Calculated properties

compound; system; theory; remark; average length of the stretching bonds [angstrom]; bond-parallel Cartesian force constant k∥ between the two bonded atoms [eV/Å²]; band composition (share of the assigned motion) [%]
(101)-oriented alpha-cristobalite SiO2 with 4.9 Q3 Si-OH surface sites per nm²; band of the Si-O stretch of O bonded to Ga and Si (one mode per cell) at the reacting site after the step O-SiMe3* + GaMe3 → O-GaMe2* + SiMe4 (earlier: SiMe3(NMe2) binds at O-H and loses NMe2 as HNMe2), cell covering 1.6 square nanometres; r2SCAN+rVV10; the product may have lower forms; 1.597; 29.9; 80